| crystal | space group | case | theory | remark | result |
|---|---|---|---|---|---|
| monoclinic TiVO4 | Pc | biaxial ε_∥ = -1.5%, (010) plane | PET-OMat-S (machine-learned potential) | - | V/N 10 Å3/atom |
| orthorhombic SbB5P6 | Amm2 | - | r2SCAN+rVV10 | - | V/N 17 Å3/atom |
| tetragonal HgBi3 | I4/mmm | - | r2SCAN+rVV10 | doubtful | mean density of states in a window of roughly ±0.2 eV centred on E_F 0.489 states/eV per atom |
| Cd2HgSTe2 | Imm2 | -0.8% uniaxial strain along [001] | Stillinger-Weber (force field) | - | V/N 31 Å3/atom |
| cubic ordered Cd0.25Hg0.75Se | P-43m | biaxial ε_∥ = -1%, (001) plane | DFT (PBEsol) | - | V/N 29 Å3/atom |
| orthorhombic ZrSnO4 | Pmn21 | - | rigid-ion Morse (force field) | - | V/N 12 Å3/atom |
| monoclinic In4Ga2P3As3 | Cm | - | DFT (PBEsol) | - | V/N 25 Å3/atom |
| kesterite Cu2ZnSnSe4 | I-4 | biaxial ε_∥ = +0.75%, (001) plane | DFT (PBEsol) | - | strain along the (001) plane normal -0.963 % |
| α-Zr | - | biaxial ε_∥ = -3%, (10-10) plane | EAM (force field) | - | softest optical mode frequency at q = 0 (negative if unstable) 79.32 cm-1 |
| rhombohedral Na2SiMoO6 | R3 | in the unit cell of Na2TiMoO6 | HSE06 hybrid DFT | - | computed E_gap 2.7 eV |
| monoclinic ordered Ba0.25Ca0.75O | C2/m | - | PBE+D3(BJ) | - | computed E_gap 3.0 eV |
| Ru4Ir | P-3m1 | - | PET-OMat-S (machine-learned potential) | - | V/N 14 Å3/atom |
| rhombohedral ordered InP0.5Sb0.5 | R3m | +1.2% uniaxial deformation along [1-100] | SevenNet-l3i5 (machine-learned potential) | - | E_strained − E_unstrained 0.713 meV/atom; uniaxial stress (tension positive) 0.600 GPa |
| rhombohedral KLiBi2O6 | R32 | in the unit cell of KLiNb2O6 | DFT (PBEsol) | without LO-TO splitting | highest Γ-point phonon frequency 795 cm-1 |
| trigonal Sn2Ti2S7Se | P3m1 | - | PBE+D3(BJ) | - | heat of formation -0.7 eV per atom |
| monoclinic Cu6Sn5 | - | biaxial ε_∥ = +3%, (001) plane | r2SCAN meta-GGA | - | mean density of states in a window of roughly ±0.4 eV centred on E_F 0.331 states/eV per atom; E_strained − E_unstrained 15.80 meV/atom; average in-plane normal stress (+ tensile, − compressive) 4.437 GPa |
| trigonal HfZr2S3Se3 | P3m1 | -3% uniaxial deformation along [11-20] | rev-vdW-DF2 | - | V/N 23 Å3/atom |
| hexagonal GeC | P-6m2 | - | HSE06@PBE | - | computed minimum direct band gap 2.248 eV |
| tetragonal TiSnS4 | I-4m2 | 3 GPa | DFT (PBE) | - | relative change in volume ΔV/V_0 -5.001 % |
| rhombohedral ZnSiO3 | R32 | - | DFT-LDA | - | computed minimum direct band gap 3.653 eV |
| Na3Fe3TeO8 | C2/m | - | r2SCAN meta-GGA | - | maximum atom-resolved spin moment 3.960 Bohr magnetons |
| ScTaS2 | P-3m1 | - | DFT (PBE) | - | mean density of states in a window of roughly ±0.2 eV centred on E_F 0.309 states/eV per atom; average band velocity magnitude at E_F 3.175 10⁵ m/s; VRH shear modulus G 84.74 GPa; Hill-averaged Young's modulus 212.0 GPa; c11 205.9 GPa; c12 101.4 GPa |
| Pt4GeSi3 | Pm | - | SevenNet-0 (machine-learned potential) | without LO-TO splitting | highest Γ-point phonon frequency 361 cm-1 |
| PbZnS2 | P3m1 | - | revPBE | - | computed E_gap 1.1 eV |